DFT results

RPBE//rev-vdW-DF2 run on decomposition of surface-bound CO into carbon and O adatoms on Ru(10-11) (remark: not checked against measurements) finished: energy of reaction with all species adsorbed separately = -0.52 eV
rev-vdW-DF2 run on SiF4* → SiF3* + F* on Mo(321) precovered with 16.2 Si/nm², 1.11 nm² cell (remark: not checked against measurements; the surface itself rearranges) finished: energy of reaction with all species adsorbed separately = -0.27 eV